DFT results

Within r²SCAN+rVV10, TiO2 in the rutile structure with Ti partially replaced by Zn and Sb (1 and 2, respectively, in 16 formula units) (space group P1, fully optimized lattice, most stable atomic arrangement found) (remark: not checked against measurements; the rutile cell can't hold a distortion that may lower it; its symmetry isn't settled) is found to have a share of O in the valence band edge of 0.98, a share of Ti in the conduction band edge of 0.92 and a share of O in the conduction band edge of 0.05.